Compound; Method; Remark; Result; experiment
CdGeAs2(110)/AgInS2(110) interface; r2SCAN+rVV10; not checked against measurements; "valence offset (film less substrate) 0.63 eV; conduction offset (film less substrate) -0.04 eV"; -
ferroelectric orthorhombic HfO2(110)/La2SiO5(10-1) interface; r2SCAN+rVV10 with HSE06 band edges; -; "valence offset (film less substrate) -0.02 eV; conduction offset (film less substrate) -0.22 eV"; -
Fm-3m PbTe(110) on P63mc BeO(11-20); r2SCAN+rVV10 with HSE06 band edges; -; valence offset (film less substrate) 3.79 eV; -
ZnSe(110)/MgO(100) interface; r2SCAN+rVV10 with HSE06 band edges; -; "valence offset (film less substrate) 0.49 eV; conduction offset (film less substrate) -3.86 eV"; -
PbBrF(001)/GaGeTe(0001) interface; r2SCAN+rVV10 with HSE06 band edges; -; valence offset (film less substrate) -2.92 eV; -
Ca2Sn(001)/CaMg2N2(0001) interface; r2SCAN+rVV10 with HSE06 band edges; -; "valence offset (film less substrate) 1.95 eV; conduction offset (film less substrate) -0.97 eV"; -
InGaSb2(100) [zincblende (110)]/AgAlTe2(110) interface, fit 4; HSE; this method missed its lab check; "valence offset (film less substrate) 0.91 eV; conduction offset (film less substrate) -0.94 eV"; -
GaP(100)/CuCl(100) interface, fit 2; r2SCAN+rVV10 with HSE06 band edges; not checked against measurements; "valence offset (film less substrate) -0.22 eV; conduction offset (film less substrate) -0.37 eV"; -
P3221 SiO2(10-10) on R-3c Ga2O3(01-12); r2SCAN+rVV10 with HSE06 band edges; -; "valence offset (film less substrate) -0.54 eV; conduction offset (film less substrate) 2.69 eV"; "the interface of Ga2O3 with SiO2 (amorphous): conduction band offset 3.76 eV (SiO2's edge is the higher, film, ALD SiO2 on (-201) Ga2O3 crystal, Fowler-Nordheim tunnelling); the interface of SiO2 with Ga2O3: valence band offset 1 eV (Ga2O3's edge is the higher, single crystal, SiO2 by PECVD, XPS Kraut method)"
CuAlTe2(110)/AlInAs2(112) [zincblende (110)] interface, fit 2; r2SCAN+rVV10 with HSE06 band edges; not checked against measurements; "valence offset (film less substrate) 0.14 eV; conduction offset (film less substrate) 0.85 eV"; -
ZnSnAs2(110)/InGaAs2(100) [zincblende (110)] interface; r2SCAN+rVV10 with dielectric-dependent hybrid r2SCAN band edges; not checked against measurements; "valence offset (film less substrate) 0.02 eV; conduction offset (film less substrate) 0.06 eV"; -
I-42d AgGaSe2(101) on Fm-3m KBr(110); r2SCAN+rVV10 with HSE06 band edges; -; "valence offset (film less substrate) 1.87 eV; conduction offset (film less substrate) -2.26 eV"; -
PbSe(110)/Cu3NbS4(110) interface; r2SCAN+rVV10 with HSE06 band edges; -; valence offset (film less substrate) 0.89 eV; -
BeS(110)/IrP3(110) interface; r2SCAN+rVV10 with HSE06 band edges; -; "valence offset (film less substrate) -2.74 eV; conduction offset (film less substrate) 0.64 eV"; -
SiO2(100) (I-42d)/InGaP2(100) [zincblende (110)] interface; r2SCAN+rVV10 with HSE06 band edges; -; "valence offset (film less substrate) -3.85 eV; conduction offset (film less substrate) 2.20 eV"; -
InGaSb2(001) [zincblende (100)]/InAs(100) interface, fit 3; HSE; not checked against measurements; "valence offset (film less substrate) 0.69 eV; conduction offset (film less substrate) 0.51 eV"; -